First-principles data

According to DFT (r2SCAN), AuCaGa2 [Cmcm] has a DOS(E_F) (with SOC) of 0.28 per eV per atom.

According to DFT (r2SCAN), Fe2IrRh [P4/mmm] has a DOS(E_F) (with SOC) of 0.27 per eV per atom and a cohesive energy with SOC of 5.42 eV/atom.

At the DFT (r2SCAN) level, Mg3Ni2Sn [Fd-3m] shows a DOS(E_F) (with SOC) of 0.49 per eV per atom.

At the DFT (r2SCAN) level, Pd5SbSc [P4/mmm] shows a DOS(E_F) (with SOC) of 0.21 per eV per atom.

According to DFT (r2SCAN), Ba8IrSr6 [R-3] has a DOS(E_F) (with SOC) of 0.87 per eV per atom.

At the r²SCAN+rVV10 level, AgBaBi3 [Pmn21] shows a DOS(E_F) (with SOC) of 0.40 per eV per atom.

At the DFT (r2SCAN) level, LaPt2O4 [I41/a] shows a DOS(E_F) (with SOC) of 0.47 per eV per atom and a cohesive energy with SOC of 5.44 eV/atom.

According to DFT (r2SCAN), CeOsSi3 [I4mm] has a DOS(E_F) (with SOC) of 0.57 per eV per atom.

At the DFT (r2SCAN) level, Pt3RuSi4Y2 [P-4m2] shows a DOS(E_F) (with SOC) of 0.29 per eV per atom and a cohesive energy with SOC of 5.98 eV/atom.

According to DFT (r2SCAN), AuBaGe2Zn [I-4m2] has a DOS(E_F) (with SOC) of 0.29 per eV per atom.

According to DFT (r2SCAN), BaCaPtSi3 [Fmmm] has a DOS(E_F) (with SOC) of 0.37 per eV per atom.

According to DFT (r2SCAN), GaMgPtTi [F-43m] has a DOS(E_F) (with SOC) of 0.45 per eV per atom.